Computed values

InSbS₃ [R3m] / LDA / hole effective mass (harmonic mean over directions): 0.643 m_0
Pb2ZrTiO6 [Pmm2] / r²SCAN (remark: doubtful: the cell's symmetry or starting geometry may have kept it from a lower structure) / hole effective mass (harmonic mean over directions): 0.544 m_0
InScY₂N₄ [P2/m], (001)-plane biaxial strain: -1.6% / PBEsol / hole effective mass (harmonic mean over directions): 0.428 m_0 / total energy per atom referenced to zero strain: 8.813 meV per atom / average in-plane stress (σxx + σyy)/2 (tensile > 0): -6.735 GPa
CuC5N3H4S [P21], -0.5% biaxial strain in the (001) plane / r2SCAN+D3(BJ) (remark: doubtful) / hole effective mass (harmonic mean over directions): 1.589 m_0
SnTiSi₂O₈ [C2] / LDA (remark: doubtful: the cells may differ in a second way, such as a distortion that only some of them made, so their differences needn't come from the stated change) / hole effective mass (harmonic mean over directions): 3.623 m_0
AlGa₂InO₆ [Cm] / PBE (remark: doubtful) / hole effective mass (harmonic mean over directions): 4.497 m_0
Sn₂ZnCdO₆ [R3] / r²SCAN / hole effective mass (harmonic mean over directions): 2.645 m_0
WSnO₅ [C2] / mBJ / hole effective mass (harmonic mean over directions): 4.342 m_0
WSeTe [P6₃mc], uniaxially strained by -1% along [112̄0] / PBE+D3(BJ) / hole effective mass (harmonic mean over directions): 0.988 m_0 / total energy per atom referenced to zero strain: 1.163 meV per atom / σ (uniaxial, tension positive): -1.725 GPa
La2YAlO6 [P-6m2], on the lattice of La2ScAlO6 / AM05 (remark: doubtful) / hole effective mass (harmonic mean over directions): 2.224 m_0
SiO2 [P6222], +3% uniaxial strain along [0001], other dimensions held / r²SCAN (remark: doubtful) / hole effective mass (harmonic mean over directions): 2.504 m_0
GaIn₃P₄ [P4̄3m], (001)-plane biaxial strain: -2% / GLLB-SC / hole effective mass (harmonic mean over directions): 0.214 m_0
ScCsTl₂F₆ [I4/m] / LDA (remark: doubtful) / hole effective mass (harmonic mean over directions): 1.412 m_0
Bi2Te2Se, sheet / LDA / hole effective mass (harmonic mean over directions): 0.496 m_0
silicon carbide (SiC) [P6̄m2], uniaxially strained by +1% along [11̄00] / PBEsol (remark: doubtful) / hole effective mass (harmonic mean over directions): 0.718 m_0; vs measured: unstrained SiC (alpha, wurtzite, P63mc): hole mass = 1 m_e (300 K)
tetragonal lanthanum oxychloride, (100)-plane biaxial strain: +4.5% / PBEsol+D3(BJ) (remark: doubtful) / hole effective mass (harmonic mean over directions): 1.024 m_0
Ca5CdO6 [Cm], +1.5% uniaxial strain along [100] / PBE / hole effective mass (harmonic mean over directions): 2.006 m_0
Hf3S4Se2, sheet / r²SCAN / hole effective mass (harmonic mean over directions): 0.238 m_0
Ba2ZrTiO6 [P4/mmm], at 4 GPa / rev-vdW-DF2 (remark: doubtful) / hole effective mass (harmonic mean over directions): 1.167 m_0
SnGeSiSe₆ [P2], (100)-plane biaxial strain: -0.8% / PBEsol (remark: doubtful) / hole effective mass (harmonic mean over directions): 0.193 m_0
HgCdCl₄ [C2/m] / PBE+D3(BJ) / hole effective mass (harmonic mean over directions): 1.284 m_0 / G_VRH: 7.09 GPa / E_VRH: 19.03 GPa
NbTaO₅ [Pm], +2% strain along the [001] axis, no transverse cell relaxation / PBEsol / hole effective mass (harmonic mean over directions): 1.949 m_0
InCsO₂ [P6₃/mmc] / PBEsol / hole effective mass (harmonic mean over directions): 0.833 m_0
ScPb2SbO6 [P4/mmm], +1.2% biaxial strain in the (100) plane / r2SCAN+rVV10 / hole effective mass (harmonic mean over directions): 0.627 m_0 / total energy per atom referenced to zero strain: 3.602 meV per atom / average in-plane stress (σxx + σyy)/2 (tensile > 0): 3.548 GPa